Computed values

Calculations on C$_{14}$H$_{14}$Cl$_{2}$HgN$_{2}$O [P$\bar{1}$, no. 2] (at 3 GPa) with vdW-DF3-opt1 yield a hole mass (harmonic mean over directions) of 3.828 m_e.
With r2SCAN+D4, we obtain for C$_{2}$HCl$_{5}$ [Pnma, no. 62] (at 2 GPa) a hole mass (harmonic mean over directions) of 2.603 m_e.
Calculations on PbTa2O6 [P-31m] with rSCAN yield a hole mass (harmonic mean over directions) of 0.654 m_e.
With HSE06 hybrid DFT, we obtain for zinc-blende cadmium monosulfide [F$\bar{4}$3m, no. 216] a hole mass (harmonic mean over directions) of 0.369 m_e. In the lab, CdS (phase not stated) shows a hole mass of 0.8 m_e (weighted average).
With r2SCAN+SOC, we obtain for Y$_{4}$Cu$_{4}$Se$_{3}$STe$_{4}$ [Pm, no. 6] a hole mass (harmonic mean over directions) of 0.329 m_e.
With vdW-DF3-opt1, we obtain for CsTaO$_{3}$ (cesium metatantalate) [Pm$\bar{3}$m, no. 221] (remark: doubtful) a hole mass (harmonic mean over directions) of 0.597 m_e.
With r2SCAN+D4, we obtain for Cu3AgAl4O8 [R-3m] a hole mass (harmonic mean over directions) of 1.050 m_e.
With r2SCAN meta-GGA, we obtain for Cs$_{2}$Au$_{2}$SeS$_{5}$ [C2, no. 5] (remark: doubtful) a hole mass (harmonic mean over directions) of 2.172 m_e.
Calculations on GaS [R-3m] (+1.2% uniaxial strain along [11-20]) with rev-vdW-DF2 yield a hole mass (harmonic mean over directions) of 0.364 m_e, an energy relative to the unstrained cell of 0.829 meV/atom and a uniaxial stress, positive in tension of 1.116 GPa.
With r2SCAN meta-GGA, we obtain for Na$_{2}$Ta$_{2}$Se$_{3}$S [P3m1, no. 156] (+1% equibiaxial strain in (0001)) a hole mass (harmonic mean over directions) of 0.656 m_e, an energy relative to the unstrained cell of 2.303 meV/atom and a mean in-plane stress, positive in tension of 1.853 GPa.
Calculations on C4H10 [P21/c] with SCC-DFTB+LJ (tight binding) (remark: doubtful) yield a hole mass (harmonic mean over directions) of 4.669 m_e.
Calculations on BaRhAsO$_{6}$ [P$\bar{3}$1c, no. 163] with MS0 yield a hole mass (harmonic mean over directions) of 1.987 m_e and a largest spin moment on one atom of 1.023 μB.
Calculations on ScO$_{2}$ (scandium dioxide) [C2/m, no. 12] with HSE12 (remark: doubtful) yield a hole mass (harmonic mean over directions) of 2.367 m_e.
Calculations on UO$_{2}$H$_{2}$ [R$\bar{3}$m, no. 166] with r2SCAN meta-GGA (remark: doubtful) yield a hole mass (harmonic mean over directions) of 0.774 m_e.
Calculations on HfCl$_{4}$ (hafnium(IV) chloride) [P2/c, no. 13] (-1% equibiaxial strain in (001)) with DFT-LDA (remark: doubtful) yield a hole mass (harmonic mean over directions) of 1.651 m_e.
With SCAN, we obtain for Cs$_{2}$Te$_{3}$ [Cmc2$_{1}$, no. 36] (ε_[100] = +1%, uniaxial) a hole mass (harmonic mean over directions) of 1.278 m_e.